Computed values

A (100) slab of Zr2TiGe2 (P4/mbm, tetragonal) (thickness t = 10.4 Å) was studied in GGA-PBEsol, where its surface energy σ equals 2.37 J/m2.